RPBE on r2SCAN geometries run on RhSi (Pnma), Pt in solid solution, rich limits set by the pure elements or spontaneous vacancies, ignoring other compounds (remark: the same calculation in r2SCAN missed its lab check; this route is in doubt) finished: equilibrium activation energy of diffusion by Si vacancies, from its most stable site (Rh-rich) = 2.44 eV, equilibrium activation energy of diffusion by Si vacancies, from its most stable site (Si-rich) = 7.18 eV
RPBE on r2SCAN geometries run on RuSi (Pm-3m), Ge in solid solution, rich limits set by the pure elements or spontaneous vacancies, ignoring other compounds (remark: the same calculation in r2SCAN missed its lab check) finished: equilibrium activation energy of diffusion by Si vacancies, from its most stable site (Ru-rich) = 1.71 eV, equilibrium activation energy of diffusion by Si vacancies, from its most stable site (Si-rich) = 2.18 eV
optB86b-vdW on r2SCAN geometries run on SiTi (Pnma), Ga in solid solution, rich limits set by the pure elements or spontaneous vacancies, ignoring other compounds (remark: the same calculation in r2SCAN missed its lab check) finished: equilibrium activation energy of diffusion by Si vacancies, from its most stable site (Ti-rich) = 4.06 eV, equilibrium activation energy of diffusion by Si vacancies, from its most stable site (Si-rich) = 5.60 eV
PBEsol on r2SCAN geometries run on Si2Ta (P6222), Pd in solid solution, rich limits set by the pure elements or spontaneous vacancies, ignoring other compounds (remark: the same calculation in r2SCAN missed its lab check) finished: equilibrium activation energy of diffusion by Si vacancies, from its most stable site (Ta-rich) = 2.24 eV, equilibrium activation energy of diffusion by Si vacancies, from its most stable site (Si-rich) = 3.81 eV
RPBE on r2SCAN geometries run on IrSi (Pnma), dissolved Bi, rich limits set by the pure elements or spontaneous vacancies, ignoring other compounds (remark: the same calculation in r2SCAN missed its lab check; this route is in doubt) finished: equilibrium activation energy of diffusion by Si vacancies, from its most stable site (Ir-rich) = 2.72 eV, equilibrium activation energy of diffusion by Si vacancies, from its most stable site (Si-rich) = 4.23 eV